NbTa$_{4}$Ti$_{3}$C$_{4}$ [P3m1, no. 156], Nb-site Hf (HfNb), 1/4 substitution by r2SCAN+SOC -> density of states within about 0.4 eV of the Fermi energy 0.617 states/eV per atom